{"compound": "YCuPbS3", "space_group": "Pnma", "system": "Bi_Pb defect, 1 in 8", "method": "PBEsol0", "theoretical energy gap between occupied and unoccupied states [eV]": 1.263, "net magnetic moment of the simulation cell (spin only) [μB]": 1, "maximum spin magnetic moment on a single atom [μB]": 0.331}